Relaxed structures from a DFT study of a Si vacancy near the interface of Si3N4 on Si(111)

They can include metastable forms and reference structures, such as a clean host or a free molecule. Learned potentials proposed many of the starting structures, and made any amorphous part.

A periodic cell (H25N83Si171, net moment 2 μB), relaxed in r2SCAN:
279
Lattice="11.5491 0 0 0 13.3358 0 -0.9832 0.6514 26.3475" pbc="T T T"
Si 1.611 3.402 0.495
Si 7.423 6.517 0.454
Si 11.136 6.692 0.477
Si 3.612 6.94 0.572
Si 11.228 0.324 0.738
Si 5.273 3.61 0.705
Si 1.791 10.192 0.672
Si 5.691 10.223 0.722
Si 3.495 0.201 0.778
Si 9.323 10.251 0.934
Si 9.343 3.397 1.007
Si 7.495 0.202 1.154
Si 1.64 5.702 1.189
Si 11.317 9.011 1.276
Si 7.475 8.869 1.397
Si 5.438 5.772 1.532
Si 3.689 9.117 1.477
Si 1.578 12.409 1.505
Si 3.482 2.398 1.582
Si 7.257 2.493 1.621
Si 9.312 5.675 1.605
Si 5.469 12.423 1.559
Si 11.325 2.425 1.73
Si 9.435 12.435 1.814
Si 1.662 5.711 3.68
Si 11.318 9.037 3.733
Si 7.442 9.007 3.804
Si 3.632 9.092 3.846
Si 3.551 2.41 3.93
Si 5.502 5.77 3.901
Si 1.629 12.42 3.883
Si 5.482 12.438 3.906
Si 7.376 2.442 3.965
Si 11.301 2.404 4.043
Si 9.33 5.731 3.952
Si 9.421 12.415 4.096
Si 1.687 7.928 4.545
Si 9.388 7.972 4.633
Si 7.416 11.274 4.622
Si 5.474 1.312 4.741
Si 3.558 4.64 4.653
Si 11.302 4.654 4.668
Si 5.517 7.979 4.692
Si 11.327 11.235 4.705
Si 3.57 11.318 4.664
Si 1.667 1.278 4.772
Si 9.323 1.329 4.771
Si 7.391 4.642 4.758
Si 1.686 7.935 6.937
Si 3.576 4.621 7.047
Si 11.266 4.639 7.036
Si 5.503 7.986 7.046
Si 9.364 7.968 6.996
Si -0.239 11.299 7.046
Si 7.405 11.309 7
Si 3.586 11.351 7.028
Si 1.672 1.301 7.122
Si 5.501 1.318 7.099
Si 9.33 1.31 7.123
Si 7.399 4.627 7.117
Si 1.689 10.169 7.723
Si 9.344 10.201 7.733
Si 3.592 6.834 7.814
Si -0.25 6.86 7.768
Si 7.421 6.867 7.81
Si 5.489 10.219 7.825
Si -0.269 0.204 7.875
Si 3.605 0.224 7.928
Si 1.631 3.543 7.857
Si 9.335 3.523 7.9
Si 7.398 13.519 7.902
Si 5.481 3.514 7.959
Si 1.696 10.19 10.038
Si -0.256 6.858 10.115
Si 9.345 10.211 10.058
Si 1.619 3.575 10.225
Si 3.618 6.804 10.181
Si 7.411 6.863 10.155
Si 5.49 10.227 10.188
Si 3.619 0.275 10.307
Si 9.328 3.49 10.279
Si 7.399 13.521 10.301
Si -0.242 13.576 10.252
Si 5.525 3.507 10.386
Si -0.254 9.111 10.723
Si 3.561 9.04 10.845
Si 9.343 5.76 10.884
Si 7.44 9.094 10.86
Si 1.711 12.398 10.881
Si 9.374 12.397 10.901
Si 1.651 5.8 11.008
Si 5.549 5.749 11.108
Si -0.263 2.473 11.166
Si 3.497 2.529 11.171
Si 5.472 12.4 11.155
Si 7.447 2.365 11.254
N 3.162 2.74 12.934
Si -0.23 9.125 13.009
Si 1.787 1.637 13.241
Si 9.323 5.834 13.203
Si 3.484 9.048 13.157
Si 7.39 9.031 13.177
Si 9.414 12.333 13.22
Si 1.794 12.549 13.205
Si 1.751 5.784 13.394
Si 5.503 5.605 13.527
Si -0.274 2.654 13.618
Si 5.458 12.287 13.582
Si 7.506 2.295 13.761
Si 3.502 4.213 13.933
Si 9.394 8.083 13.883
Si -0.11 11.327 13.89
Si 5.403 8.013 14.012
Si 7.491 11.198 14.046
Si 1.552 8.052 14.087
Si -0.289 5.08 14.216
Si 3.436 11.129 14.186
Si 9.61 1.047 14.322
Si 7.601 4.663 14.35
Si 5.504 1.106 14.454
H 7.674 11.008 15.521
N 3.45 3.684 15.566
N 9.7 8.259 15.603
N 5.397 8.665 15.622
N 0.192 11.215 15.624
H 2.159 1.339 15.783
N -0.562 5.892 15.842
N 1.063 8.429 15.813
N 3.036 10.46 15.823
N 9.929 13.571 15.883
H 9.4 9.158 15.972
N 4.758 1.073 16.107
N 8.04 4.877 16.052
H 6.158 8.324 16.208
Si 3.337 2.08 16.282
Si -0.412 7.637 16.326
Si 1.366 10.108 16.328
H 7.948 2.033 16.422
H -0.396 3.17 16.58
Si 9.675 5.043 16.643
Si 4.338 9.574 16.624
N 7.009 2.318 16.675
Si -0.476 12.409 16.674
N 10.194 3.394 16.814
Si 7.029 3.975 17.223
Si 3.919 4.307 17.165
Si 8.859 13.284 17.217
N 7.122 13.016 17.262
Si 5.973 1.13 17.362
N 5.516 4.57 17.424
H 3.237 7.65 17.486
H 8.216 7.874 17.547
H 1.907 5.444 17.635
H 3.566 12.434 17.598
N 5.271 10.565 17.672
N 9.779 11.887 17.698
N 0.771 13.056 17.697
N 3.202 2.789 17.837
N 3.677 8.516 17.786
H 0.724 0.704 17.924
N 2.866 5.457 17.968
N 1.013 10.418 18.029
Si 6.658 11.509 18.031
N 10.865 8.161 18.061
N 9.578 5.812 18.18
Si 9.626 2.741 18.282
N 9.36 1.066 18.409
Si 9.3 7.442 18.419
N 7.898 10.369 18.537
N 3.275 12.15 18.528
N 8.129 3.622 18.605
Si 1.609 11.944 18.715
H 10.114 5.378 18.923
N 5.139 1.431 19.005
Si 0.118 9.344 19.048
H 0.156 3.531 19.128
Si 4.504 11.145 19.181
Si 9.295 11.21 19.161
Si 4.459 8.367 19.288
Si 3.748 2.53 19.414
N -0.615 2.937 19.404
N 6.154 8.12 19.359
H 7.33 1.058 19.54
N 5.928 12.076 19.473
Si 3.062 5.551 19.681
Si 7.37 9.261 19.68
Si 8.696 0.674 19.935
H 1.674 1.576 19.937
N 8.495 7.78 20.008
N 10.378 10.149 20.028
N 3.713 7.092 20.094
N 4.049 4.142 20.222
Si 7.773 4.185 20.152
Si 5.599 13.589 20.167
N 6.583 5.42 20.254
N 4.163 9.8 20.263
N 8.632 12.337 20.317
N 1.217 8.995 20.357
N 2.442 1.962 20.482
N 1.523 6.098 20.506
Si 6.84 7.014 20.463
N 1.537 11.961 20.45
Si 2.226 7.667 20.814
H 9.095 7.881 20.835
N 9.264 4.532 20.926
Si 10.373 3.178 20.986
N 9.171 1.834 21.136
N 6.762 3.245 21.218
Si 5.484 4.412 21.194
N 7.223 9.943 21.218
N 4.396 12.942 21.267
Si 1.386 10.483 21.377
N 6.584 0.66 21.568
Si 2.796 12.497 21.628
Si 7.768 11.555 21.721
N 0.325 3.915 21.77
Si 10.239 10.1 21.801
Si 0.663 5.574 21.884
Si 7.612 1.977 21.966
Si 3.796 9.633 22.033
N 6.538 7.358 22.134
Si 2.084 1.948 22.201
N 2.769 10.918 22.344
N 2.77 8.228 22.362
Si 9.422 5.044 22.519
N -0.839 6.209 22.517
N 0.177 10.432 22.528
Si 6.626 8.978 22.55
N 9.146 11.172 22.609
Si 5.51 13.14 22.575
N 5.173 4.995 22.846
N 9.625 8.7 22.766
N 2.438 13.667 22.77
N 6.557 11.898 23.016
H 2.616 5.484 23.062
N 5.103 9.552 23.07
N 0.611 1.926 23.187
N 3.341 2.692 23.233
N 8.05 5.509 23.32
N 1.697 5.879 23.261
N 9.954 3.628 23.407
Si 6.45 6.114 23.38
Si 0.104 3.531 23.482
N 7.821 1.918 23.662
Si 10.497 7.475 23.655
Si 1.994 7.537 23.766
Si 8.926 9.927 23.803
Si 3.309 1.077 24.029
Si 4.389 3.86 23.991
N 4.976 13.915 24.011
N 0.446 8.203 24.13
N 7.309 9.537 24.088
Si 5.964 10.659 24.078
Si 0.221 9.944 24.189
Si 6.366 1.544 24.559
Si 9.128 2.683 24.59
Si 0.595 1.719 24.898
N 5.61 3.004 24.859
N 10.198 10.17 24.913
Si 8.35 5.711 25.003
H 3.929 7.933 24.974
H 2.069 11.165 24.997
N 6.723 6.457 25.148
N 9.684 6.88 25.133
N 0.638 3.499 25.16
H 6.288 3.681 25.206
N 2.969 7.664 25.173
H 4.962 12.265 25.221
H 3.312 5.537 25.32
N 1.157 10.83 25.282
H 10.161 11.097 25.32
N 2.173 1.005 25.385
N 10.357 1.479 25.355
N 3.862 4.689 25.386
N 5.069 11.261 25.381
N 8.538 4.046 25.602
H 7.678 13.351 25.609
H 8.155 11.293 25.842
N 7.079 0.79 25.867

A periodic cell (H25N83Si171, charge +1, net moment 1 μB), relaxed in r2SCAN:
279
Lattice="11.5491 0 0 0 13.3358 0 -0.9832 0.6514 26.3475" pbc="T T T"
Si 1.607 3.401 0.494
Si 7.419 6.514 0.455
Si 11.131 6.691 0.479
Si 3.609 6.939 0.576
Si 11.223 0.323 0.735
Si 5.27 3.61 0.702
Si 1.789 10.192 0.671
Si 5.688 10.224 0.722
Si 3.491 0.2 0.771
Si 9.32 10.251 0.933
Si 9.342 3.394 1.004
Si 7.489 0.201 1.153
Si 1.637 5.702 1.19
Si 11.315 9.011 1.271
Si 7.473 8.868 1.394
Si 5.436 5.769 1.535
Si 3.687 9.118 1.478
Si 1.575 12.409 1.501
Si 3.48 2.396 1.576
Si 7.255 2.493 1.618
Si 9.309 5.671 1.607
Si 5.464 12.423 1.558
Si 11.323 2.423 1.727
Si 9.431 12.436 1.81
Si 1.664 5.712 3.684
Si 11.319 9.037 3.73
Si 7.443 9.006 3.8
Si 3.633 9.093 3.847
Si 3.553 2.409 3.925
Si 5.505 5.766 3.906
Si 1.63 12.42 3.879
Si 5.481 12.437 3.905
Si 7.378 2.441 3.963
Si 11.303 2.403 4.042
Si 9.332 5.727 3.956
Si 9.422 12.415 4.094
Si 1.688 7.931 4.546
Si 9.39 7.971 4.627
Si 7.417 11.273 4.616
Si 5.476 1.311 4.738
Si 3.561 4.637 4.652
Si 11.306 4.651 4.671
Si 5.519 7.977 4.689
Si 11.328 11.234 4.7
Si 3.57 11.318 4.664
Si 1.67 1.278 4.767
Si 9.325 1.329 4.768
Si 7.395 4.636 4.766
Si 1.69 7.94 6.939
Si 3.582 4.62 7.047
Si 11.277 4.637 7.042
Si 5.508 7.984 7.042
Si 9.368 7.968 6.989
Si -0.236 11.297 7.043
Si 7.409 11.308 6.994
Si 3.592 11.352 7.029
Si 1.679 1.301 7.119
Si 5.506 1.318 7.096
Si 9.334 1.308 7.121
Si 7.406 4.622 7.131
Si 1.693 10.177 7.73
Si 9.347 10.2 7.728
Si 3.596 6.834 7.808
Si -0.246 6.861 7.764
Si 7.428 6.867 7.804
Si 5.495 10.216 7.82
Si -0.264 0.205 7.867
Si 3.611 0.227 7.927
Si 1.643 3.538 7.862
Si 9.351 3.518 7.909
Si 7.402 13.517 7.898
Si 5.48 3.508 7.968
Si 1.701 10.195 10.05
Si -0.252 6.861 10.109
Si 7.419 6.864 10.146
Si 9.351 10.21 10.052
Si 1.633 3.568 10.236
Si 3.62 6.804 10.174
Si 5.497 10.221 10.181
Si -0.245 13.575 10.243
Si 3.632 0.272 10.311
Si 9.328 3.497 10.296
Si 7.404 13.518 10.296
Si 5.519 3.5 10.403
Si -0.25 9.113 10.726
Si 3.567 9.04 10.845
Si 9.35 5.768 10.889
Si 7.446 9.093 10.86
Si 1.713 12.414 10.877
Si 9.377 12.393 10.902
Si 1.653 5.801 11.001
Si 5.555 5.753 11.096
Si -0.263 2.472 11.154
Si 3.499 2.513 11.211
Si 5.482 12.39 11.152
Si 7.45 2.358 11.259
N 3.137 2.716 12.993
Si -0.224 9.126 13.01
Si 9.333 5.832 13.207
Si 3.487 9.047 13.156
Si 7.399 9.022 13.176
Si 9.416 12.328 13.219
Si 1.798 12.541 13.207
Si 1.748 5.801 13.383
Si 5.526 5.618 13.508
Si 1.897 1.636 13.64
Si -0.245 2.626 13.633
Si 5.473 12.266 13.575
Si 7.528 2.299 13.755
Si 3.515 4.264 13.908
Si 9.403 8.081 13.89
Si -0.114 11.327 13.899
Si 5.407 8.019 14.016
Si 1.556 8.059 14.093
Si 7.503 11.183 14.054
Si -0.278 5.076 14.223
Si 3.447 11.126 14.191
Si 9.615 1.034 14.329
Si 5.55 1.084 14.431
Si 7.609 4.664 14.355
H 2.292 1.473 15.359
N 3.492 3.749 15.549
H 7.686 10.999 15.528
N 9.704 8.249 15.608
N 5.4 8.665 15.625
N 0.197 11.217 15.629
N -0.557 5.881 15.844
N 1.065 8.425 15.816
N 3.036 10.458 15.821
N 9.926 13.565 15.887
H 9.391 9.139 15.987
N 4.771 1.066 16.081
N 8.039 4.873 16.058
Si 3.453 2.158 16.229
H 6.164 8.331 16.21
Si -0.409 7.631 16.335
Si 1.367 10.104 16.333
H 7.934 2.037 16.429
H -0.387 3.178 16.616
Si 4.338 9.571 16.628
N 6.994 2.32 16.676
Si 9.677 5.038 16.652
Si -0.478 12.404 16.681
N 10.192 3.387 16.815
Si 7.027 3.978 17.233
Si 3.921 4.352 17.172
Si 8.857 13.281 17.221
N 7.118 13.012 17.255
Si 5.98 1.119 17.371
N 5.516 4.58 17.439
H 3.221 7.656 17.49
H 8.22 7.869 17.549
H 1.891 5.453 17.634
H 3.563 12.425 17.592
N 5.267 10.564 17.671
N 9.779 11.888 17.705
N 0.778 13.076 17.684
N 3.197 2.781 17.787
N 3.672 8.516 17.787
H 0.589 0.674 18.031
N 2.847 5.461 17.975
N 1.011 10.418 18.028
Si 6.655 11.504 18.032
N 10.866 8.157 18.064
N 9.582 5.809 18.186
Si 9.62 2.74 18.29
N 9.353 1.065 18.41
Si 9.299 7.438 18.428
N 7.895 10.366 18.535
N 3.271 12.147 18.523
N 8.123 3.621 18.607
Si 1.606 11.944 18.712
H 10.098 5.367 18.939
N 5.122 1.425 18.988
H 0.156 3.517 19.142
Si 0.116 9.343 19.052
Si 4.5 11.144 19.184
Si 9.289 11.207 19.167
Si 4.454 8.367 19.292
Si 3.731 2.524 19.393
N -0.624 2.933 19.413
N 6.149 8.118 19.357
H 7.319 1.053 19.527
N 5.923 12.08 19.466
Si 3.047 5.554 19.692
Si 7.365 9.258 19.681
Si 8.684 0.672 19.938
H 1.72 1.453 19.947
N 8.49 7.777 20.011
N 10.374 10.146 20.029
N 3.705 7.091 20.096
N 4.036 4.135 20.203
Si 7.765 4.186 20.156
Si 5.59 13.589 20.163
N 6.572 5.419 20.251
N 4.159 9.8 20.264
N 8.623 12.335 20.317
N 1.215 8.998 20.356
N 1.527 11.967 20.444
N 2.432 1.967 20.459
N 1.515 6.102 20.51
Si 6.831 7.012 20.465
Si 2.22 7.67 20.82
H 9.086 7.878 20.842
N 9.257 4.533 20.925
Si 10.364 3.175 20.998
N 9.156 1.834 21.134
N 6.75 3.243 21.212
Si 5.473 4.409 21.188
N 7.217 9.942 21.217
N 4.389 12.936 21.257
Si 1.378 10.486 21.377
N 6.571 0.663 21.56
Si 2.788 12.498 21.625
Si 7.763 11.552 21.724
N 0.326 3.915 21.77
Si 10.233 10.096 21.805
Si 0.657 5.575 21.89
Si 7.599 1.977 21.966
Si 3.79 9.636 22.036
N 6.529 7.358 22.134
Si 2.071 1.962 22.19
N 2.761 10.922 22.339
N 2.764 8.232 22.365
Si 9.414 5.045 22.518
N 10.704 6.208 22.519
N 0.172 10.432 22.529
Si 6.619 8.978 22.552
N 9.142 11.17 22.61
Si 5.502 13.139 22.569
N 5.162 4.995 22.838
N 9.619 8.698 22.769
N 2.428 13.679 22.752
N 6.551 11.901 23.013
H 2.61 5.485 23.069
N 5.097 9.556 23.071
N 0.601 1.927 23.183
N 3.328 2.701 23.224
N 8.041 5.508 23.319
N 1.691 5.882 23.265
N 9.946 3.62 23.394
Si 6.441 6.113 23.379
Si 0.097 3.533 23.483
N 7.809 1.917 23.661
Si 10.491 7.474 23.659
Si 1.989 7.539 23.771
Si 8.921 9.927 23.806
Si 3.297 1.083 24.017
Si 4.379 3.863 23.987
N 4.964 13.919 24.001
N 0.44 8.203 24.133
N 7.302 9.539 24.088
Si 5.959 10.663 24.079
Si 0.216 9.944 24.191
Si 6.353 1.543 24.557
Si 9.12 2.68 24.585
Si 0.586 1.717 24.894
N 5.598 3.004 24.855
N 10.194 10.173 24.914
Si 8.343 5.709 25.002
H 3.925 7.931 24.978
H 2.067 11.165 24.997
N 6.716 6.454 25.148
N 9.677 6.878 25.135
N 0.629 3.498 25.159
H 6.276 3.681 25.204
N 2.965 7.664 25.177
H 4.953 12.268 25.222
H 3.304 5.539 25.32
N 1.155 10.829 25.283
H 10.157 11.103 25.316
N 2.166 1.004 25.376
N 10.349 1.477 25.351
N 3.857 4.692 25.384
N 5.065 11.264 25.381
N 8.536 4.044 25.598
H 7.666 13.349 25.604
H 8.151 11.294 25.842
N 7.065 0.786 25.864

A periodic cell (H25N83Si171, charge -1, net moment 1 μB), relaxed in r2SCAN:
279
Lattice="11.5491 0 0 0 13.3358 0 -0.9832 0.6514 26.3475" pbc="T T T"
Si 1.608 3.401 0.498
Si 7.42 6.518 0.455
Si 11.134 6.693 0.479
Si 3.61 6.939 0.572
Si 11.226 0.325 0.741
Si 5.27 3.611 0.707
Si 1.788 10.192 0.675
Si 5.688 10.223 0.724
Si 3.494 0.201 0.78
Si 9.322 10.251 0.938
Si 9.34 3.397 1.009
Si 7.493 0.202 1.157
Si 1.638 5.702 1.193
Si 11.316 9.009 1.286
Si 7.472 8.87 1.403
Si 5.435 5.774 1.534
Si 3.686 9.116 1.48
Si 1.577 12.41 1.509
Si 3.481 2.398 1.586
Si 7.255 2.493 1.626
Si 9.308 5.677 1.606
Si 5.468 12.423 1.563
Si 11.322 2.425 1.734
Si 9.433 12.436 1.818
Si 1.663 5.71 3.685
Si 11.318 9.035 3.738
Si 7.442 9.008 3.81
Si 3.632 9.092 3.85
Si 3.552 2.41 3.935
Si 5.504 5.77 3.901
Si 1.629 12.421 3.887
Si 5.481 12.438 3.912
Si 7.376 2.442 3.971
Si 11.302 2.404 4.048
Si 9.328 5.731 3.953
Si 9.423 12.415 4.101
Si 1.688 7.927 4.551
Si 9.388 7.971 4.639
Si 7.417 11.275 4.628
Si 3.562 4.641 4.656
Si 11.299 4.655 4.67
Si 5.518 7.978 4.697
Si 11.329 11.233 4.709
Si 3.57 11.316 4.669
Si 1.667 1.279 4.779
Si 5.475 1.312 4.75
Si 9.325 1.329 4.779
Si 7.391 4.642 4.763
Si 1.689 7.933 6.944
Si 3.584 4.62 7.048
Si 11.263 4.637 7.036
Si 9.367 7.969 7.004
Si -0.233 11.3 7.049
Si 7.408 11.31 7.008
Si 3.585 11.35 7.032
Si 1.673 1.303 7.129
Si 5.502 1.319 7.109
Si 9.335 1.31 7.131
Si 7.408 4.624 7.122
Si 5.507 7.985 7.052
Si 1.691 10.165 7.73
Si 9.349 10.203 7.739
Si 1.633 3.554 7.85
Si 3.596 6.831 7.819
Si -0.247 6.856 7.774
Si 7.425 6.864 7.817
Si 5.49 10.219 7.829
Si -0.267 0.199 7.881
Si 3.605 0.222 7.937
Si 9.34 3.521 7.917
Si 7.402 13.521 7.909
Si 5.489 3.517 7.967
Si 1.7 10.194 10.045
Si -0.253 6.856 10.122
Si 9.349 10.213 10.066
Si 1.637 3.59 10.21
Si 3.629 6.808 10.187
Si 7.423 6.857 10.164
Si 5.494 10.23 10.193
Si 3.615 0.286 10.315
Si 9.382 3.46 10.298
Si 7.405 13.524 10.307
Si -0.224 13.567 10.256
Si 5.541 3.51 10.392
Si -0.249 9.108 10.723
Si 3.567 9.042 10.844
Si 9.353 5.74 10.884
Si 7.447 9.092 10.857
Si 1.721 12.392 10.91
Si 9.385 12.402 10.899
Si 1.661 5.805 11.007
Si 5.561 5.749 11.111
Si -0.174 2.442 11.21
Si 7.465 2.371 11.247
Si 3.503 2.537 11.157
Si 5.472 12.406 11.152
N 3.183 2.772 12.911
Si 1.74 1.673 12.987
Si -0.242 9.114 13.01
Si 9.318 5.827 13.202
Si 3.484 9.049 13.156
Si 7.391 9.044 13.175
Si 9.426 12.347 13.22
Si 1.776 12.568 13.237
Si 1.747 5.78 13.397
Si 5.502 5.612 13.53
Si 5.448 12.284 13.579
Si -0.262 2.676 13.662
Si 7.503 2.291 13.75
Si 3.507 4.216 13.925
Si 9.385 8.073 13.877
Si -0.106 11.314 13.881
Si 5.407 8.019 14.004
Si 7.495 11.214 14.035
Si 1.55 8.048 14.082
Si -0.297 5.075 14.221
Si 3.416 11.128 14.178
Si 9.622 1.068 14.322
Si 7.596 4.657 14.342
Si 5.49 1.111 14.435
H 7.674 11.017 15.511
N 3.452 3.686 15.564
N 9.694 8.261 15.6
N 5.392 8.661 15.621
N 0.18 11.204 15.624
H 2.141 1.339 15.8
N -0.565 5.9 15.849
N 1.061 8.427 15.814
N 3.032 10.459 15.827
N 9.928 13.571 15.884
H 9.406 9.171 15.954
N 4.752 1.075 16.099
N 8.035 4.875 16.051
H 6.151 8.317 16.207
Si 3.324 2.08 16.269
Si -0.417 7.64 16.32
Si 1.361 10.107 16.324
H 7.932 2.03 16.386
H -0.411 3.161 16.561
Si 9.671 5.046 16.639
Si 4.334 9.574 16.618
N 7.008 2.318 16.682
Si -0.479 12.407 16.664
N 10.193 3.401 16.827
Si 7.028 3.974 17.221
Si 3.92 4.302 17.159
Si 8.859 13.286 17.215
Si 5.966 1.129 17.349
N 7.12 13.017 17.262
N 5.515 4.567 17.436
H 3.234 7.652 17.484
H 8.206 7.883 17.546
H 1.91 5.449 17.627
H 3.562 12.428 17.595
N 5.269 10.563 17.672
N 9.78 11.89 17.701
N 0.771 13.047 17.69
H 0.805 0.709 17.845
N 3.198 2.787 17.833
N 3.675 8.516 17.786
N 2.866 5.454 17.967
N 1.011 10.416 18.032
Si 6.655 11.511 18.028
N 10.858 8.164 18.062
N 9.562 5.816 18.18
Si 9.622 2.741 18.284
N 9.356 1.067 18.411
Si 9.293 7.446 18.412
N 7.895 10.372 18.538
N 3.273 12.151 18.529
N 8.127 3.623 18.61
Si 1.606 11.941 18.711
H 10.108 5.386 18.918
N 5.135 1.43 19.004
Si 0.113 9.344 19.047
H 0.15 3.53 19.128
Si 4.502 11.144 19.177
Si 9.293 11.213 19.16
Si 4.455 8.367 19.286
Si 3.745 2.528 19.407
N -0.618 2.935 19.41
N 6.15 8.122 19.361
H 7.325 1.058 19.543
N 5.926 12.075 19.474
Si 3.061 5.55 19.677
Si 7.367 9.263 19.679
Si 8.692 0.675 19.934
H 1.663 1.593 19.933
N 8.491 7.783 20.008
N 10.374 10.151 20.031
N 3.709 7.092 20.094
N 4.045 4.141 20.223
Si 7.77 4.186 20.152
Si 5.597 13.589 20.164
N 6.581 5.422 20.259
N 4.16 9.8 20.263
N 8.629 12.338 20.32
N 1.211 8.994 20.359
N 1.535 11.96 20.449
N 2.438 1.96 20.48
N 1.52 6.098 20.507
Si 6.839 7.016 20.463
Si 2.223 7.666 20.813
H 9.093 7.883 20.832
N 9.26 4.531 20.931
Si 10.368 3.178 20.987
N 9.167 1.834 21.139
N 6.759 3.247 21.22
Si 5.48 4.412 21.193
N 7.22 9.944 21.219
N 4.393 12.944 21.266
Si 1.383 10.482 21.376
N 6.58 0.661 21.569
Si 2.792 12.497 21.625
Si 7.764 11.556 21.719
N 0.321 3.916 21.773
Si 10.236 10.103 21.8
Si 0.661 5.574 21.884
Si 7.608 1.977 21.966
Si 3.793 9.634 22.031
N 6.537 7.359 22.135
Si 2.081 1.947 22.199
N 2.765 10.918 22.344
N 2.768 8.228 22.361
Si 9.42 5.043 22.521
N -0.841 6.21 22.518
Si 6.623 8.979 22.55
N 0.174 10.435 22.529
N 9.142 11.174 22.61
Si 5.506 13.141 22.573
N 5.17 4.996 22.846
N 9.622 8.702 22.767
N 2.435 13.666 22.77
N 6.553 11.899 23.016
H 2.614 5.486 23.062
N 5.099 9.553 23.07
N 0.609 1.926 23.188
N 3.338 2.692 23.233
N 8.047 5.509 23.322
N 1.694 5.88 23.262
N 9.952 3.628 23.411
Si 6.448 6.114 23.38
Si 0.101 3.531 23.483
N 7.818 1.917 23.663
Si 10.493 7.476 23.656
Si 1.992 7.539 23.765
Si 8.923 9.929 23.803
Si 3.305 1.077 24.028
Si 4.386 3.861 23.99
N 4.973 13.916 24.011
N 0.444 8.204 24.128
N 7.305 9.538 24.088
Si 5.96 10.66 24.078
Si 0.217 9.945 24.189
Si 6.363 1.544 24.559
Si 9.125 2.683 24.592
Si 0.593 1.72 24.9
N 5.606 3.004 24.857
N 10.195 10.169 24.911
Si 8.346 5.712 25.006
H 3.927 7.928 24.974
H 2.066 11.163 24.999
N 6.719 6.459 25.147
N 9.681 6.881 25.133
N 0.637 3.499 25.161
H 6.283 3.68 25.209
N 2.966 7.666 25.172
H 4.96 12.265 25.223
H 3.306 5.533 25.321
N 1.153 10.83 25.284
H 10.157 11.09 25.331
N 2.171 1.005 25.385
N 10.354 1.48 25.356
N 3.86 4.688 25.386
N 5.066 11.261 25.381
N 8.534 4.047 25.603
H 7.679 13.355 25.611
H 8.155 11.289 25.845
N 7.075 0.79 25.868
